First-principles data

the gas-phase oxidative addition Pt(CH2CHCH2)2 + H2O → PtH(CH2CHCH2)2(OH) by ωB97X-D3(BJ) (remark: the path may end in a higher isomer of the product) => O···H distance for the cleaved bond in the product 3.66 Å, Mayer bond order between the formerly bonded O and H atoms in the product 0.09, interatomic distance R(Pt-O) of the newly created bond in the product 2.09 Å, Mayer bond order (MBO) of the newly formed Pt–O bond in the product 0.64, interatomic distance R(Pt-H) of the newly created bond in the product 1.57 Å, Mayer bond order (MBO) of the newly formed Pt–H bond in the product 0.86
the gas-phase oxidative addition Mo(CH2CHCHCH2)2 + H2O → MoH(CH2CHCHCH2)2(OH) by ωB97X-D3(BJ) => O···H distance for the cleaved bond in the product 2.84 Å, Mayer bond order between the formerly bonded O and H atoms in the product 0.00, interatomic distance R(Mo-O) of the newly created bond in the product 1.96 Å, Mayer bond order (MBO) of the newly formed Mo–O bond in the product 1.02, interatomic distance R(Mo-H) of the newly created bond in the product 1.67 Å, Mayer bond order (MBO) of the newly formed Mo–H bond in the product 0.87
the reactant complex of the gas-phase oxidative addition IrH(PF3)3 + CH3OH → IrH2(CH3O)(PF3)3, singlet by ωB97X-D3(BJ) => O-H bond length (bond that breaks during the reaction) 0.96 Å, Mayer bond order (MBO) of the O–H bond cleaved during the reaction 0.95, Ir–O separation for the bond created by the reaction 2.39 Å, Mayer bond order (MBO) of the Ir–O bond created during the reaction 0.18, Ir–H separation for the bond created by the reaction 2.81 Å, Mayer bond order (MBO) of the Ir–H bond created during the reaction 0.00